PBEsol ΔSCF on r2SCAN+rVV10 geometries predicts that a Hf atom (in C4H13HfN2; bonded to H and 2 N, and to 2 O of the surface) of the adsorbed product of the step O-Hf(NMe2)3* → O-HfH(NMe2)2* + MeN=CH2 (earlier: Hf(NMe2)4 binds at O-H and loses NMe2 as HNMe2) on hydroxyl-covered monoclinic HfO2(-111) with OH densities of 2.3 nm⁻² (terminal) and 2.3 nm⁻² (bridging) (at a coverage of 0.76/nm²) (remark: not checked against measurements; the product may have lower forms; less sure for a transition metal in a compound) has a Hf 4f7/2 BE shift vs. Hf coordinated by 4 N in a free TDMAH molecule of 0.34 eV.